Ba5SiBi2 [Pnma, No. 62] | r²SCAN+rVV10 | b-axis hole mass mh,b 0.88 mₑ | hole effective mass along a 1.0 mₑ | hole effective mass along the c axis 2.8 mₑ
Gd2Ge2O7 [P41212, No. 92] | r2SCAN | average Bader volume of Gd 14.4 Å^3 | average Bader volume of Ge 8.0 Å^3 | average Bader volume of O 14.9 Å^3
Mn2Ni3Si [P63/mmc, No. 194] | r2SCAN | manganese electric field gradient (Vzz) -2.48 ×10²¹ V/m² | Mn-site field-gradient asymmetry parameter 0.00 | absolute value of eQV_zz/h at the manganese nucleus 19.8 MHz | highest-frequency Mn NQR line 5.94 MHz | nickel electric field gradient (Vzz) -2.84 ×10²¹ V/m² | Ni-site field-gradient asymmetry parameter 0.16
MnV4O12 [C2, No. 5] | r²SCAN+U | spacing between the uppermost valence band and the next one of like spin 0.09 eV